Calculated properties

We ran DFT-PBEsol on germanium at the arsenic position (site 4 of 6) in trigonal In₂GaAs₃ in P3m1 (16.7% Ge) and found that its calculated gap between filled and empty levels is 0.000 eV.
We ran DFT-PBE on substitutional indium (site 1 of 2) in 4H-Ge (12.5% In) and found that its calculated gap between filled and empty levels is 0.000 eV.
When a neutral Sn-on-Cd antisite in CdSnO3 in C2/m (30-atom cell) is calculated with HSE06@PBE, the calculated gap between filled and empty levels is 0.994 eV.
We ran DFT-PBEsol on indium at the mercury position in rhombohedral CdHgSSe in R3m (under -1.5% of biaxial strain in the (0001) plane (on the ordered crystal's own axes), 1 in 7) and found that its calculated gap between filled and empty levels is 0.000 eV.
We ran BLYP on a neutral Cl vacancy in K2PtCl4 in P4/mmm (28-atom cell) and found that its calculated gap between filled and empty levels is 0.716 eV.
We ran DFT (LDA) on a neutral Te-on-In antisite in InSbSeTe2 in R3m (35-atom cell) and found that its calculated gap between filled and empty levels is 0.000 eV.
When a neutral In vacancy in InAl3As4 in Amm2 (32-atom cell) is calculated with DFT-PBE, the calculated gap between filled and empty levels is 0.000 eV.
When antimony at the selenium position (site 3 of 3) in monoclinic SnGe₃SSe₃ in Pm (16.7% Sb) is calculated with rSCAN, the calculated gap between filled and empty levels is 0.000 eV.
We ran rev-vdW-DF2 on neutral molybdenum on the tellurium site (next to 3 Mo) in trigonal WMoSe₂Te₂ in P3m1 (24-atom cell) and found that its calculated gap between filled and empty levels is 0.000 eV.
We ran DFT (LDA) on a neutral vacant zirconium site (site 1 of 2) in trigonal Hf₃Zr₂S₃Se₇ in P3m1 (45-atom cell) (remark: doubtful: the moment doesn't fit the electron count, so bands are partly filled on this k-mesh) and found that its calculated gap between filled and empty levels is 0.000 eV.
We ran DFT-PBEsol on a neutral vacant silicon site (site 1 of 11) in monoclinic GeSi₁₁ in Cm (36-atom cell) and found that its calculated gap between filled and empty levels is 0.000 eV.
When MoSnS4 in P-6m2 is calculated with PBE+D3(BJ), the calculated gap between filled and empty levels is 0.110 eV.
We ran DFT-PBE on aluminum at the cadmium position in CaAl2Si2-type BaCd₂As₂ (8.33% Al) and found that its calculated gap between filled and empty levels is 0.000 eV.
We ran DFT-PBE on tellurium at the arsenic position (next to 4 In) in tetragonal ordered In₀.₆Ga₀.₄As in I4̄m2 (20% Te) and found that its calculated gap between filled and empty levels is 0.000 eV.
When germanium at the antimony position (next to 2 Ga and 2 In) in orthorhombic InGa₂AlSb₄ in Pmm2 (25% Ge) is calculated with AM05, the calculated gap between filled and empty levels is 0.000 eV.
We ran mBJ on nitrogen at the oxygen position (next to 1 W) in tetragonal WO₃ in P4/ncc (4.17% N) and found that its calculated gap between filled and empty levels is 0.000 eV.
When Al substituting for Zn (site 3 of 3) in Mg2Zn3O5 in R3m (16.7% Al) is calculated with PBEsol+D3(BJ), the calculated gap between filled and empty levels is 0.000 eV.
When neutral indium on the arsenic site in cubic ordered InAs₀.₂₅P₀.₇₅ in P4̄3m (32-atom cell) is calculated with PBEsol+D3 (remark: doubtful: the moment doesn't fit the electron count, so bands are partly filled on this k-mesh), the calculated gap between filled and empty levels is 0.000 eV.
When cadmium at the indium position (next to 3 P and 1 Sb) in rhombohedral In₄Al₄P₄Sb₃As in R3m (1 in 8) is calculated with PBEsol+D3, the calculated gap between filled and empty levels is 0.000 eV.
When a neutral Ge-on-S antisite in Ge4STe3 in Cm (32-atom cell) is calculated with rev-vdW-DF2, the calculated gap between filled and empty levels is 0.000 eV.
We ran vdW-DF on rhombohedral GeSb₂S₂Te₂ in R3m and found that its calculated gap between filled and empty levels is 0.000 eV.
When neutral gallium on the tellurium site (site 1 of 2) in trigonal ordered GaTe₀.₅Se₀.₅ in P3m1 (32-atom cell) is calculated with DFT (LDA) (remark: doubtful: the moment doesn't fit the electron count, so bands are partly filled on this k-mesh), the calculated gap between filled and empty levels is 0.000 eV.
When gallium at the tin position (4-fold site) in trigonal SnSi₂CGe₂ in P3m1 (16.7% Ga) is calculated with DFT-PBE, the calculated gap between filled and empty levels is 0.000 eV.
When a neutral Te vacancy in 2H-MoTe2 in P63/mmc (24-atom cell) is calculated with DFT-PBE, the calculated gap between filled and empty levels is 0.136 eV.
When Bi2V2O7Cl in P1 (close pair) is calculated with PBE0, the calculated gap between filled and empty levels is 3.022 eV, the net spin moment of the cell is 2 μB and the largest spin moment on one atom is 1.414 μB.
When InGaSb2 in P-4m2 is calculated with PBE+D3, the calculated gap between filled and empty levels is 0.000 eV.
When silver at the cadmium position in sphalerite-type CdSe (1 in 16) is calculated with DFT-HSE06 (remark: doubtful: the step to a band edge, which was taken from another method's bands, may not hold here), the calculated gap between filled and empty levels is 0.000 eV.
When germanium at the arsenic position in CuAu-ordered GaSb₀.₅As₀.₅ (1 in 8) is calculated with PBEsol+D3(BJ), the calculated gap between filled and empty levels is 0.000 eV.
We ran DFT-PBEsol on a neutral vacant gallium site (site 5 of 6) in trigonal Ga₆Al₂P₇As in P3m1 (48-atom cell) and found that its calculated gap between filled and empty levels is 0.000 eV.
When cadmium at the silver position in rhombohedral AgCl in R3̄m (under -3% of biaxial strain in the (111) plane, 1 in 16) is calculated with GFN1-xTB (tight binding), the calculated gap between filled and empty levels is 0.000 eV.
When a sheet of NbSSe is calculated with DFT-PBEsol, the calculated gap between filled and empty levels is 0.000 eV.
We ran RPBE on trigonal Y₂Sc₃AlN₆ in P3m1 and found that its calculated gap between filled and empty levels is 0.042 eV.